First-principles data

compound	symmetry	functional	E_f [eV per atom]
Al1 Ga2 P3	P63mc	PBEsol	-0.46